MgAsP (C222), +1.5% shear strain between [001] and [010] | PBEsol | median energy of the optical transitions: 3.653 eV | energy relative to the unstrained cell: 0.409 meV/atom | shear stress: 0.389 GPa
Ga6As3P2Sb (Cm) | LDA | median energy of the optical transitions: 2.895 eV
La2PbI2 (R-3m), ε_biax = +1% in the (001) plane | LDA | median energy of the optical transitions: 1.290 eV
Kr (Im-3m) | G0W0+BSE | median energy of the optical transitions: 13.53 eV
InAlCl6 (C2), +1.5% uniaxial strain along [100] | r2SCAN+rVV10 | median energy of the optical transitions: 10.01 eV | energy relative to the unstrained cell: 0.706 meV/atom | uniaxial stress, positive in tension: 0.714 GPa
α-CO | rev-vdW-DF2 | median energy of the optical transitions: 10.05 eV
H2Ca2O3 (P-3m1) | rev-vdW-DF2 | median energy of the optical transitions: 9.485 eV
BeZn3TeS3 (Imm2), ordering with Cm symmetry, 42% of pairs unlike | r2SCAN0 | median energy of the optical transitions: 7.854 eV
SnO2 (Ama2) | mBJ | median energy of the optical transitions: 10.49 eV
Bi3GaS3Te3 (Pm) | r2SCAN | median energy of the optical transitions: 3.119 eV
Ca5Bi2O2 (P4/mmm), ε_biax = +1.2% in the (001) plane | r2SCAN | median energy of the optical transitions: 4.086 eV | energy relative to the unstrained cell: 2.556 meV/atom | mean in-plane stress, positive in tension: 1.528 GPa
SeO2 (Pmc21), ε_biax = -0.75% in the (100) plane | r2SCAN+D3(BJ) | median energy of the optical transitions: 7.245 eV | energy relative to the unstrained cell: 0.608 meV/atom | mean in-plane stress, positive in tension: -0.483 GPa